* ZrHfCSe (P63mc): r2SCAN shear modulus μ 115 GPa, elastic modulus (E) 280 GPa, Poisson's ratio ν 0.21, mass per unit volume 9.25 g/cm³, bulk modulus −V(∂P/∂V) 163 GPa, universal elastic anisotropy (AU) 0.06
* Y5Rh (C2/m): r2SCAN shear modulus μ 27.2 GPa, elastic modulus (E) 68.6 GPa, Poisson's ratio ν 0.26, mass per unit volume 5.22 g/cm³, bulk modulus −V(∂P/∂V) 46.8 GPa, universal elastic anisotropy (AU) 0.35
* TiAg2SiO5 (P4/nmm): r2SCAN shear modulus μ 24.2 GPa, elastic modulus (E) 68.2 GPa, Poisson's ratio ν 0.41, mass per unit volume 5.39 g/cm³, bulk modulus −V(∂P/∂V) 124 GPa, universal elastic anisotropy (AU) 4.8
* Fe2CrO5 (C2/c): r2SCAN+U shear modulus μ 88.1 GPa, elastic modulus (E) 231 GPa, Poisson's ratio ν 0.31, mass per unit volume 4.99 g/cm³, bulk modulus −V(∂P/∂V) 202 GPa, universal elastic anisotropy (AU) 0.29
* Rh2BaB2N (I4/mmm): r2SCAN shear modulus μ 53.1 GPa, elastic modulus (E) 144 GPa, Poisson's ratio ν 0.36, mass per unit volume 7.89 g/cm³, bulk modulus −V(∂P/∂V) 170 GPa, universal elastic anisotropy (AU) 9.1
* MgTe (P63/mmc): r2SCAN+rVV10 shear modulus μ 29.6 GPa, elastic modulus (E) 74.6 GPa, Poisson's ratio ν 0.26, mass per unit volume 4.85 g/cm³, bulk modulus −V(∂P/∂V) 51.8 GPa, universal elastic anisotropy (AU) 0.05 [experiment: MgTe (wurtzite, P63mc): density = 3.85 g/cm³]
* Mn2Sr3N4 (Pnna): r2SCAN shear modulus μ 44.2 GPa, elastic modulus (E) 114 GPa, Poisson's ratio ν 0.29, mass per unit volume 5.08 g/cm³, bulk modulus −V(∂P/∂V) 88.0 GPa, universal elastic anisotropy (AU) 0.68
* V5MgO10 (P1): r2SCAN+U shear modulus μ 64.0 GPa, elastic modulus (E) 168 GPa, Poisson's ratio ν 0.32, mass per unit volume 4.14 g/cm³, bulk modulus −V(∂P/∂V) 147 GPa, universal elastic anisotropy (AU) 0.93